Task: estimate the r2SCAN on HSE06 geometries result for a substitutional lanthanum impurity at the aluminum site (LaAl) in corundum (Al2O3) (charge +1, spin 1/2, about C1 symmetry, nucleus: Al with 6 O at 1.78 to 2.22 Å, 2.22 Å from the atom with the most spin).
Answer: ²⁷Al quadrupolar coupling constant -7.80 MHz and local spin population from Voronoi analysis -0.004 electrons

Q: What does DD-PBE0 on HSE06 geometries give for C on Al's site in wurtzite AlN in P63mc (charge -2, spin 1/2, about Cs symmetry, nucleus: Al with 4 N at 1.89 to 1.98 Å and 1 C at 2.13 Å, 2.13 Å from the atom with the most spin, mean of 2 alike) (remark: this charge is never the stable one)?
A: The ²⁷Al quadrupolar coupling constant is -2.60 MHz and the local spin population from Voronoi analysis is 0.013 electrons.